Relaxed structures from a DFT study of Ti on Ga's site at the Ga core of the 30° Shockley partial in GaAs (F-43m)

They can include metastable forms and reference structures, such as a clean host or a free molecule. Learned potentials proposed many of the starting structures, and made any amorphous part.

The defect in the dipole's cell (As288Ga287Ti, net moment 1 μB), relaxed in r2SCAN:
576
Lattice="21.4436 -19.6645 0.9696 20.3312 19.6645 -0.8532 0 0 16.0337" pbc="T T T"
As 12.495 9.412 -0.36
Ga 28.729 10.21 -0.277
As 17.195 6.136 -0.182
Ga 26.465 6.927 -0.194
As 19.489 9.396 -0.162
As 26.43 9.38 -0.204
Ga 14.829 10.222 -0.232
Ga 21.807 10.206 -0.155
As 14.854 12.684 -0.205
As 21.917 2.851 -0.065
Ga 17.26 3.684 -0.115
Ga 24.226 3.666 -0.085
As 24.155 6.118 -0.146
Ga 19.517 6.942 -0.148
As 21.806 12.661 -0.121
Ga 17.187 13.491 -0.132
Ga 24.116 13.475 -0.149
As 24.138 15.929 -0.076
Ga 22.02 0.398 0.047
As 17.25 15.947 -0.046
Ga 19.582 16.778 -0.02
As 12.968 -0.457 0.142
Ga 15.212 0.415 0.053
Ga 26.86 -2.856 0.239
Ga 12.986 -2.919 0.287
As 29.294 -6.935 0.402
As 31.637 -3.58 0.395
Ga 10.73 -6.309 0.47
Ga 31.622 -6.063 0.496
As 10.757 -3.899 0.476
As 8.394 -7.018 0.6
Ga 6.101 -2.903 0.721
Ga 33.984 -2.786 0.865
As 6.14 -0.428 0.86
Ga 3.903 0.442 0.966
As 41.222 -0.422 1.099
Ga 38.932 0.415 1.159
As 4.224 2.885 1.203
As 34.13 -0.331 1.298
Ga 6.584 3.687 1.267
Ga 34.578 3.761 1.44
As 6.639 6.145 1.369
As 32.282 3.05 1.491
As 34.541 6.199 1.526
Ga 8.984 6.933 1.557
Ga 11.329 10.259 1.618
As 11.428 2.81 1.683
As 13.689 6.134 1.722
Ga 29.934 6.96 1.703
As 29.901 9.408 1.7
As 9.582 -0.624 1.764
Ga 13.743 3.677 1.799
As 27.634 6.123 1.801
Ga 16.017 6.95 1.807
As 16 9.407 1.786
As 22.963 9.386 1.845
Ga 18.327 10.215 1.839
Ga 25.274 10.196 1.807
As 25.264 12.648 1.836
As 25.4 2.849 1.921
As 18.432 2.858 1.912
Ga 20.745 3.67 1.924
Ga 27.708 3.668 1.88
As 20.68 6.123 1.864
Ga 22.994 6.933 1.857
As 18.34 12.671 1.875
Ga 20.66 13.487 1.893
As 23.209 -0.423 2.048
As 30.034 -0.397 1.975
Ga 25.51 0.395 2.011
As 20.71 15.943 1.976
Ga 23.026 16.773 1.958
As 16.274 -0.416 2.114
Ga 11.765 0.396 2.075
Ga 18.572 0.408 2.071
As 18.736 -16.786 2.206
Ga 21.047 -15.956 2.175
As 21.111 -13.501 2.249
As 21.039 -3.686 2.191
Ga 16.406 -2.869 2.216
Ga 23.351 -2.874 2.193
Ga 16.508 -12.662 2.304
Ga 23.43 -12.684 2.26
As 16.507 -10.215 2.33
As 23.452 -10.227 2.288
Ga 18.815 -9.403 2.288
Ga 25.777 -9.413 2.332
As 18.789 -6.952 2.273
As 25.768 -6.957 2.307
Ga 21.1 -6.139 2.257
As 14.115 -3.707 2.306
As 28.052 -3.676 2.287
Ga 30.374 -2.811 2.324
Ga 14.155 -6.162 2.351
Ga 28.094 -6.132 2.378
Ga 9.556 -3.013 2.407
Ga 32.127 0.759 2.364
As 30.45 -10.255 2.484
Ga 11.878 -9.448 2.466
As 11.862 -7.004 2.494
As 32.792 -6.929 2.536
Ga 7.236 -6.207 2.616
As 7.251 -3.761 2.669
Ga 7.495 0.414 2.746
Ga 35.131 -6.137 2.756
As 35.184 -3.676 2.842
Ga 37.543 -2.884 2.935
As 2.833 -0.426 2.975
Ga 0.549 0.421 3.035
As 37.78 -0.43 3.145
Ga 35.499 0.382 3.242
As 7.798 2.827 3.259
As 35.614 2.868 3.448
Ga 10.171 3.588 3.609
As 10.165 6.074 3.594
Ga 33.352 6.967 3.551
As 12.495 9.41 3.65
Ti 31.227 3.558 3.682
As 31.073 6.104 3.672
Ga 12.494 6.935 3.7
Ga 28.744 10.209 3.716
As 14.926 2.855 3.846
As 17.189 6.128 3.827
Ga 26.469 6.938 3.804
As 19.49 9.394 3.845
As 26.436 9.391 3.798
Ga 14.826 10.228 3.776
As 14.844 12.692 3.804
As 28.83 2.802 3.892
As 21.918 2.851 3.936
Ga 17.252 3.673 3.896
Ga 24.224 3.665 3.914
As 24.161 6.119 3.858
Ga 19.512 6.939 3.86
Ga 21.809 10.208 3.852
As 21.817 12.666 3.885
Ga 17.178 13.493 3.881
Ga 24.131 13.484 3.857
As 24.182 15.944 3.929
Ga 28.839 0.349 3.987
Ga 22.055 0.4 4.045
As 17.232 15.948 3.972
Ga 19.561 16.776 3.993
As 26.577 -0.467 4.062
As 19.761 -0.419 4.065
Ga 15.054 0.41 4.088
As 22.19 -16.782 4.171
Ga 17.582 -15.958 4.229
Ga 24.518 -15.952 4.183
As 17.574 -3.692 4.217
As 24.515 -3.71 4.222
Ga 19.875 -2.871 4.186
As 12.731 -0.437 4.198
As 17.642 -13.501 4.295
As 24.587 -13.497 4.268
Ga 19.952 -12.684 4.262
Ga 26.919 -12.684 4.332
As 19.965 -10.229 4.29
Ga 15.347 -9.42 4.348
Ga 22.28 -9.416 4.289
As 15.325 -6.97 4.339
As 22.259 -6.964 4.271
Ga 24.578 -6.158 4.296
Ga 17.628 -6.145 4.279
Ga 12.939 -2.887 4.299
Ga 26.831 -2.896 4.258
As 13.051 -10.258 4.431
As 26.952 -10.223 4.351
As 29.297 -6.932 4.41
As 31.654 -3.582 4.4
Ga 29.286 -9.405 4.461
Ga 10.671 -6.148 4.485
Ga 31.627 -6.065 4.502
As 10.636 -3.667 4.499
As 8.386 -7.004 4.603
Ga 6.17 -2.905 4.721
Ga 34.025 -2.826 4.849
As 6.417 -0.44 4.817
Ga 4.091 0.416 4.937
Ga 32.197 0.735 4.886
As 41.15 -0.423 5.127
As 34.321 -0.396 5.249
Ga 38.862 0.418 5.2
As 4.253 2.873 5.201
Ga 6.6 3.678 5.26
As 6.65 6.139 5.365
Ga 34.546 3.772 5.492
As 34.537 6.206 5.538
Ga 8.989 6.933 5.559
Ga 11.329 10.261 5.626
As 11.386 2.786 5.714
As 13.678 6.116 5.735
Ga 29.924 6.957 5.67
As 29.898 9.405 5.701
As 32.278 2.985 5.839
Ga 13.724 3.652 5.816
Ga 27.65 3.67 5.84
As 27.623 6.125 5.798
Ga 16.009 6.94 5.815
As 15.997 9.4 5.79
Ga 18.325 10.21 5.845
Ga 25.272 10.191 5.812
As 25.258 12.642 5.848
As 30.209 -0.353 5.938
As 25.359 2.844 5.934
As 18.437 2.858 5.918
Ga 20.749 3.67 5.929
As 20.682 6.122 5.87
Ga 22.995 6.931 5.86
As 22.961 9.384 5.851
As 18.342 12.667 5.878
Ga 20.663 13.486 5.896
Ga 23.033 16.779 5.95
Ga 18.59 0.408 6.043
As 20.717 15.943 5.973
As 16.299 -0.422 6.061
As 23.178 -0.43 6.081
Ga 25.466 0.391 6.055
As 18.722 -16.784 6.217
Ga 21.038 -15.954 6.184
As 21.033 -3.691 6.206
Ga 16.408 -2.875 6.21
Ga 23.344 -2.879 6.207
As 21.105 -13.499 6.259
Ga 16.508 -12.664 6.317
Ga 23.425 -12.676 6.27
As 16.505 -10.216 6.346
As 23.452 -10.221 6.297
Ga 18.813 -9.405 6.301
Ga 25.778 -9.407 6.344
As 18.785 -6.954 6.287
As 25.775 -6.949 6.316
Ga 14.159 -6.167 6.343
Ga 21.096 -6.142 6.27
As 14.117 -3.713 6.284
As 28.074 -3.66 6.293
Ga 30.401 -2.781 6.321
Ga 11.625 0.384 6.271
Ga 11.877 -9.457 6.432
As 11.864 -7.013 6.433
Ga 28.104 -6.121 6.388
As 30.452 -10.256 6.491
As 32.789 -6.927 6.547
Ga 7.229 -6.22 6.63
Ga 9.523 -3.012 6.623
As 7.226 -3.779 6.713
Ga 35.127 -6.134 6.773
As 35.17 -3.671 6.871
As 2.871 -0.418 6.913
Ga 7.351 0.434 6.946
Ga 37.524 -2.872 6.954
Ga 0.581 0.421 6.989
As 37.687 -0.411 7.192
As 9.516 -0.617 7.253
Ga 35.386 0.454 7.314
As 7.762 2.853 7.287
As 35.625 2.907 7.482
Ga 10.15 3.606 7.631
As 10.157 6.085 7.606
Ga 33.372 6.994 7.567
As 31.062 6.204 7.688
Ga 12.49 6.938 7.709
As 12.495 9.412 7.657
Ga 28.729 10.206 7.716
Ga 31.051 3.766 7.779
As 17.195 6.136 7.835
Ga 26.461 6.929 7.809
As 26.428 9.381 7.806
Ga 14.829 10.223 7.783
As 14.853 12.685 7.808
Ga 28.989 0.441 7.914
As 14.948 2.854 7.853
As 28.796 2.884 7.859
Ga 17.26 3.684 7.9
Ga 24.208 3.666 7.929
As 24.152 6.118 7.867
Ga 19.516 6.942 7.867
As 19.489 9.396 7.854
Ga 21.806 10.206 7.859
As 21.805 12.661 7.894
Ga 17.186 13.492 7.883
Ga 24.116 13.474 7.865
As 24.138 15.929 7.94
As 26.691 -0.411 8.038
As 21.904 2.848 7.951
As 17.249 15.948 7.967
Ga 19.582 16.778 7.995
As 19.716 -0.417 8.085
Ga 15.212 0.414 8.07
Ga 22.017 0.396 8.067
As 22.198 -16.783 8.168
Ga 17.6 -15.954 8.249
Ga 24.526 -15.955 8.18
As 17.557 -3.687 8.229
As 24.538 -3.686 8.228
Ga 19.861 -2.868 8.196
As 12.968 -0.458 8.158
As 17.645 -13.498 8.308
As 24.591 -13.5 8.267
Ga 19.955 -12.68 8.273
Ga 26.925 -12.695 8.334
As 19.971 -10.225 8.3
Ga 22.287 -9.408 8.299
As 22.271 -6.954 8.279
Ga 17.617 -6.14 8.29
Ga 24.591 -6.14 8.303
Ga 12.986 -2.92 8.303
Ga 26.857 -2.858 8.257
As 13.028 -10.221 8.443
As 26.953 -10.231 8.358
Ga 15.337 -9.412 8.359
As 15.311 -6.96 8.351
As 29.294 -6.936 8.42
As 31.641 -3.581 8.414
Ga 29.285 -9.409 8.468
Ga 10.73 -6.311 8.482
Ga 31.622 -6.063 8.513
As 10.757 -3.901 8.491
As 8.394 -7.021 8.605
Ga 6.101 -2.903 8.734
Ga 33.998 -2.799 8.876
As 6.141 -0.429 8.875
Ga 3.903 0.442 8.982
As 41.218 -0.422 9.111
Ga 38.926 0.413 9.169
As 4.226 2.884 9.218
As 34.159 -0.356 9.291
Ga 6.586 3.687 9.283
As 6.64 6.145 9.386
Ga 34.493 3.754 9.515
As 34.529 6.193 9.55
Ga 8.984 6.932 9.574
Ga 11.329 10.258 9.635
As 11.428 2.81 9.7
As 32.197 2.996 9.731
As 13.69 6.134 9.739
Ga 29.9 7.012 9.694
As 29.888 9.446 9.713
As 9.583 -0.624 9.779
Ga 13.744 3.677 9.816
As 27.619 6.135 9.812
Ga 16.018 6.951 9.823
As 16 9.408 9.802
Ga 25.273 10.197 9.819
As 25.264 12.649 9.85
As 18.429 2.858 9.93
As 25.372 2.854 9.938
Ga 20.741 3.671 9.942
Ga 27.667 3.679 9.883
As 20.68 6.124 9.881
Ga 22.994 6.934 9.871
As 22.962 9.387 9.859
Ga 18.327 10.216 9.856
As 18.339 12.672 9.891
Ga 20.66 13.487 9.909
As 30.033 -0.407 9.972
Ga 25.514 0.402 10.032
As 20.709 15.943 9.992
Ga 23.026 16.772 9.974
As 16.274 -0.415 10.132
As 23.214 -0.421 10.069
Ga 11.765 0.396 10.091
Ga 18.572 0.409 10.089
As 18.745 -16.789 10.224
Ga 21.054 -15.957 10.191
As 21.04 -3.686 10.208
Ga 16.407 -2.868 10.234
Ga 23.353 -2.871 10.211
As 21.112 -13.502 10.266
Ga 16.502 -12.668 10.325
Ga 23.431 -12.684 10.277
As 16.504 -10.218 10.349
As 23.452 -10.227 10.306
Ga 18.812 -9.405 10.306
Ga 25.776 -9.413 10.35
As 18.789 -6.953 10.29
As 25.767 -6.957 10.324
Ga 21.1 -6.138 10.274
As 14.115 -3.704 10.323
As 28.049 -3.678 10.304
Ga 30.369 -2.818 10.339
Ga 14.155 -6.158 10.367
Ga 28.092 -6.134 10.396
Ga 9.556 -3.013 10.422
Ga 32.163 0.645 10.394
As 30.451 -10.256 10.502
Ga 11.876 -9.44 10.48
As 11.861 -6.998 10.51
As 32.793 -6.93 10.553
Ga 7.236 -6.207 10.624
As 7.252 -3.761 10.682
Ga 35.134 -6.143 10.773
Ga 7.495 0.412 10.762
As 35.188 -3.685 10.858
Ga 37.545 -2.887 10.952
As 2.832 -0.427 10.99
Ga 0.546 0.419 11.05
As 37.789 -0.433 11.161
Ga 35.507 0.373 11.257
As 7.799 2.826 11.276
As 35.628 2.861 11.463
Ga 10.171 3.588 11.626
As 10.166 6.074 11.611
Ga 33.378 6.993 11.573
Ga 31.082 3.861 11.708
As 31.047 6.273 11.696
Ga 12.494 6.935 11.717
As 12.495 9.41 11.667
Ga 28.732 10.233 11.735
As 17.19 6.129 11.845
Ga 26.463 6.947 11.821
As 26.431 9.399 11.816
Ga 14.826 10.227 11.795
As 14.844 12.691 11.824
As 14.926 2.856 11.864
As 28.841 2.866 11.868
Ga 17.252 3.675 11.915
Ga 24.214 3.671 11.935
As 24.157 6.124 11.875
Ga 19.514 6.94 11.878
As 19.491 9.395 11.862
Ga 21.81 10.208 11.869
As 21.818 12.666 11.901
Ga 17.178 13.491 11.898
Ga 24.133 13.483 11.874
As 24.182 15.943 11.946
Ga 28.91 0.385 12
As 21.913 2.853 11.956
As 17.233 15.947 11.99
Ga 19.562 16.774 12.011
As 19.764 -0.417 12.083
As 26.625 -0.42 12.078
Ga 15.054 0.412 12.105
Ga 22.059 0.403 12.064
As 22.199 -16.784 12.184
Ga 17.589 -15.96 12.241
Ga 24.524 -15.953 12.199
As 17.576 -3.689 12.234
As 24.529 -3.691 12.238
Ga 19.877 -2.868 12.203
As 12.73 -0.435 12.215
As 17.646 -13.502 12.311
As 24.59 -13.497 12.284
Ga 19.956 -12.682 12.278
Ga 26.92 -12.684 12.349
As 19.968 -10.225 12.307
Ga 22.284 -9.41 12.306
As 22.266 -6.955 12.288
Ga 17.631 -6.141 12.296
Ga 24.586 -6.144 12.313
Ga 12.939 -2.884 12.316
Ga 26.847 -2.865 12.272
As 26.953 -10.222 12.368
Ga 15.351 -9.411 12.366
As 15.328 -6.963 12.356
As 29.299 -6.931 12.426
As 31.658 -3.579 12.417
As 13.051 -10.237 12.451
Ga 29.287 -9.404 12.478
Ga 10.671 -6.142 12.502
Ga 31.628 -6.062 12.518
As 10.636 -3.662 12.516
As 8.382 -6.987 12.62
Ga 6.171 -2.908 12.737
As 6.416 -0.442 12.833
Ga 34.039 -2.839 12.871
Ga 32.251 0.64 12.874
Ga 4.09 0.414 12.953
As 41.152 -0.425 13.145
Ga 38.864 0.415 13.219
As 4.254 2.872 13.219
As 34.38 -0.425 13.291
Ga 6.6 3.677 13.277
As 6.65 6.139 13.382
Ga 34.52 3.761 13.482
As 32.24 2.974 13.618
As 34.54 6.199 13.552
Ga 8.989 6.932 13.575
Ga 11.329 10.261 13.643
As 11.386 2.787 13.732
Ga 29.897 7.022 13.722
As 29.887 9.454 13.727
Ga 13.723 3.653 13.834
As 13.678 6.117 13.752
As 27.617 6.14 13.819
Ga 16.01 6.94 13.832
As 15.997 9.4 13.808
Ga 25.272 10.192 13.835
As 18.438 2.859 13.937
As 25.373 2.855 13.943
Ga 27.667 3.684 13.854
As 20.683 6.124 13.889
Ga 22.996 6.932 13.881
As 22.962 9.385 13.87
Ga 18.326 10.21 13.863
As 25.258 12.643 13.868
As 18.342 12.667 13.896
Ga 20.664 13.486 13.914
As 30.24 -0.349 13.969
Ga 20.75 3.672 13.951
As 20.718 15.942 13.991
Ga 23.034 16.779 13.968
As 16.299 -0.42 14.077
As 23.192 -0.422 14.096
Ga 18.59 0.409 14.059
Ga 25.483 0.402 14.07
As 18.74 -16.787 14.221
Ga 21.051 -15.954 14.196
As 21.038 -3.686 14.223
Ga 16.409 -2.872 14.226
Ga 23.35 -2.872 14.223
As 21.109 -13.499 14.274
Ga 16.511 -12.664 14.33
Ga 23.427 -12.675 14.286
As 23.454 -10.219 14.314
Ga 18.814 -9.403 14.317
As 18.788 -6.951 14.304
As 25.776 -6.947 14.332
Ga 21.099 -6.138 14.286
As 14.118 -3.709 14.301
As 28.073 -3.658 14.307
Ga 30.397 -2.781 14.336
Ga 11.624 0.385 14.289
As 16.507 -10.215 14.362
Ga 25.779 -9.405 14.36
Ga 14.161 -6.161 14.361
Ga 28.104 -6.119 14.402
As 30.453 -10.256 14.507
Ga 11.878 -9.443 14.456
As 11.865 -7.002 14.452
As 32.789 -6.927 14.564
Ga 9.523 -3.011 14.641
Ga 7.229 -6.218 14.655
As 7.225 -3.777 14.733
Ga 35.127 -6.136 14.796
As 35.17 -3.674 14.901
As 2.871 -0.418 14.93
Ga 37.525 -2.875 14.975
Ga 0.581 0.421 15.008
Ga 7.35 0.433 14.963
As 37.7 -0.416 15.222
As 9.516 -0.617 15.272
As 7.76 2.853 15.305
Ga 35.403 0.449 15.357
As 35.654 2.902 15.449
Ga 10.149 3.606 15.648
Ga 31.072 3.759 15.597
As 10.156 6.085 15.623
Ga 33.377 6.994 15.576
As 31.068 6.201 15.681
Ga 12.49 6.938 15.726
Ga 29.005 0.444 15.938
As 14.947 2.854 15.87
As 28.82 2.888 15.862
As 19.719 -0.416 16.099
As 26.702 -0.408 16.056
As 22.198 -16.783 16.187
Ga 17.62 -15.953 16.242
Ga 24.526 -15.955 16.198
As 17.559 -3.685 16.245
As 24.541 -3.683 16.245
Ga 19.863 -2.867 16.212
As 17.65 -13.497 16.32
As 24.591 -13.5 16.284
Ga 19.958 -12.678 16.288
As 19.973 -10.223 16.316
Ga 22.288 -9.407 16.315
As 22.273 -6.952 16.296
Ga 17.618 -6.139 16.306
Ga 24.593 -6.138 16.32
Ga 26.925 -12.694 16.35
As 26.954 -10.23 16.374
Ga 15.338 -9.41 16.374
As 15.312 -6.959 16.367
As 13.031 -10.22 16.459
Ga 29.285 -9.409 16.484
